DFT results

polar o-HfO2 with 12.5% of the cations replaced by Y and 3.12% of the O sites left vacant as compensation, Hf28Y4O62 SQS (one configuration), (111) film strained biaxially by -2%, collective polarization reversal, anions crossing the cation planes, Pbcm-mediated / DFT (r2SCAN) (remark: not checked against measurements) / transition-state energy for polarization switching, relative to the initial polar state: 187.6 meV per formula unit / relative energy of the reversed state (initial state = 0, dopants not redistributed): 24.5 meV per formula unit / P_s = ΔP/2 along the c axis: 75.5 μC cm⁻²
F on O's site in amorphous InGaZnO4 (cooled at 270 K/ps) / DD-PBE0 (remark: a learned potential made the glass; not checked against measurements; the sites that gave a value needn't be typical) / standard deviation over sites of the Fermi level, counted upwards from the conduction band minimum, at which the ion takes two electrons and parts into a neutral O vacancy and a distant ion (charge +1): 0.21 eV
gallium arsenide, B on the Ga site next to a Ga-site vacancy, charge -1, spin 1, about Cs symmetry, nucleus: As with 3 Ga at 2.44 to 2.46 Å, 3.78 Å from the atom with the most spin, mean of 2 alike / PBEsol on HSE06 geometries / Voronoi spin population of the atom: 0.260 electrons
(010)-oriented monoclinic zirconium dioxide surface [P21/c, monoclinic], baddeleyite, a < b < c, β = 99°, 15.7-Å slab, 1×1 relaxation cell, cut where the atomic planes are 0.08 Å apart, both faces ending in O, outermost-layer O atom / DFT (r2SCAN) (remark: may depend on the slab's thickness; the slab may have begun to change phase, so it may depend on the thickness) / outward relaxation relative to the bulk-terminated position: -0.38 Å / displacement parallel to the surface from the ideal bulk site: 0.30 Å / net Bader charge: -1.24 e / shortest oxygen-zirconium distance: 1.982 Å
single Co adatom on single-layer WS2 with its in-plane lattice constant expanded by 1.5% in both directions / DFT (PBEsol) (remark: the same calculation in r2SCAN+rVV10 missed its lab check on barriers) / ΔE_hop, easy direction: 0.936 eV
CH3OH* → CH2OH* + H* on Rh(211) already carrying 5.6 × 10¹⁴ Cl adatoms/cm², cell cross-section 1.07 nm^2 / rev-vdW-DF2 (remark: this method missed its lab check on clean surfaces' barriers; the barrier may be too high, as the path starts above the reactants' lowest state; any barrier to entering the layer is left out) / transition-state energy relative to the gas-phase reactant: 0.04 eV
non-crystalline In-Ga oxide of metal composition In:Ga = 1:2, O atom (of those within 4 Å) whose 1s level changes most at an O vacancy (charge 0) / LAK with a full core hole on r²SCAN geometries (remark: such values missed their lab check; a learned potential made the glass; some sites may ionize in a larger cell; some sites include a lasting rearrangement of the glass) / O K-edge NEXAFS centroid position (528 to 548 eV, broadened by 1 eV, energy axis calibrated on the experimental ZnO peak, mean of the 4 absorbing sites with a first coordination shell of 3 Ga): 538.84 eV / site-averaged O K-edge NEXAFS centroid for the 9 atoms with a first coordination shell of 2 In and 1 Ga (528–548 eV window, 1 eV broadening, calibrated to the experimental peak position of ZnO): 538.47 eV / site-averaged O K-edge NEXAFS centroid for the 3 atoms with a first coordination shell of 2 In and 2 Ga (528–548 eV window, 1 eV broadening, calibrated to the experimental peak position of ZnO): 538.54 eV / site-averaged O K-edge NEXAFS centroid for the 14 atoms with a first coordination shell of 1 In and 2 Ga (528–548 eV window, 1 eV broadening, calibrated to the experimental peak position of ZnO): 538.75 eV / E_onset(defect) − E_onset(defect-free) for the O K edge of the same atom, averaged over 33 sites: -0.27 eV / lowest value over 33 sites of the oxygen K-edge X-ray absorption onset shift, referenced to the same atom without the defect: -0.86 eV
subsurface interstitial S under the Mo(100) surface, 1.3 S atoms/nm², most stable site 2.15 to 4.3 Å deep / rev-vdW-DF2 / maximum host-atom displacement: 0.85 Å / host-lattice strain energy: 3.57 eV
bare Cu(110), ordered monolayer of the phosphonic acid C6H7O3P (R-PO(OH)2 → RPO3H* + ½ H2, R = phenyl), 3.19 molecules per nm², 2 per cell / BEEF-vdW on rev-vdW-DF2 geometries (remark: this kind of calculation missed its lab check; such changes were mostly too negative; a thicker slab binds a little more weakly) / work function shift ΔΦ on coating: -1.04 eV
clean Ir(111) surface, band of the wag of NH2 bonded to two Ir (the higher in wavenumber of 2 such; one mode per cell) at the reacting site after the step N2H4 → NH2* + NH2* (N2H4 dissociates at its N-N bond), supercell cross-section 1.0 nm² / DFT (PBEsol) (remark: not checked against measurements; the product may have lower forms) / integrated IR absorption intensity per cell, polarised along the surface normal: 0.0 km/mol
4H-silicon carbide, Si antisite on the C site next to a C-site vacancy, C h site and C k site, spin polarization 1 μB at q=+1, 0 μB at q=0, metastable atomic arrangement at q=+1 / HISS (remark: such values missed their lab check) / emission FWHM at 0 K for electron capture in charge state +1: 0.39 eV / emission bandwidth at 0 K for hole capture by a center of charge 0: 0.40 eV
ZnF2 in its bulk form [P42/mnm], etch reaction ZnF2(s) + 2 N2H4(g) → ZnF2(N2H4)2(g) / r²SCAN+rVV10 / total reaction energy per atom removed: 0.60 eV